Simulation summary

CaZn2PCl3 (space group Pm) by r²SCAN => lowest optical phonon at the zone centre (negative if imaginary) 50.63 cm⁻¹
K2YBiS4 (space group P2/m), +1.5% uniaxial strain along [100] by AM05 => computed smallest direct gap 2.281 eV
SnPt2S4Se2 (space group P3m1) by r²SCAN+D3(BJ) => hole mass (harmonic mean over directions) 1.282 m_e
MgMnCr4Se8 (space group F-43m) by B3PW91 => largest spin moment on one atom 4.413 μB